DFT results

Compound, Symmetry, System, Functional, Remark, Result
diamond cubic Si, "Fd3̄m, #227", "In-Te pair (In_{Si}–Te_{Si}), charge 0, spin 1/2, about C3v symmetry, nucleus: In with 3 Si at 2.50 Å and 1 Te at 2.85 Å, part of the defect, 4.35 Å from the atom with the most spin", HSE06 hybrid DFT, the cell is far too small for this state, net spin on the atom (in its Voronoi cell) 0.012 electrons; net s spin on the atom (in its PAW sphere) 0.002 electrons; net p spin on the atom (in its PAW sphere) 0.007 electrons
bixbyite In₂O₃, -, "Hf-O pair (Hf_{In}–Oᵢ), charge 0, spin 1/2, on the In site with 6 O at a mean 2.19 Å, about C1 symmetry, nucleus: Hf with 7 O at 2.01 to 2.21 Å, part of the defect, 2.01 Å from the atom with the most spin", r2SCAN on HSE06 geometries, this charge is never the stable one, net spin on the atom (in its Voronoi cell) -0.017 electrons
diamond-cubic Ge, "Fd3̄m, #227", "Cu substitutional (Cu_{Ge}), at the measured lattice, charge -1, spin 1, about C3v symmetry, nucleus: Ge with 1 Cu at 2.31 Å and 3 Ge at 2.45 Å, 2.31 Å from the atom with the most spin", r2SCAN on HSE06 geometries, the ground state is unsure; probably depends on the cell's size; sensitive to the k-mesh, net spin on the atom (in its Voronoi cell) 0.005 electrons
hexagonal La₂O₃, -, "N-Zr pair (N_{O}–Zr_{La}), charge +3, spin 1/2, on the O site with 4 La at a mean 2.39 Å, about C1 symmetry, nucleus: La with 6 O at 2.33 to 2.74 Å and 1 N at 2.57 Å, 2.57 Å from the atom with the most spin", PBEsol on HSE06 geometries, -, net spin on the atom (in its Voronoi cell) -0.001 electrons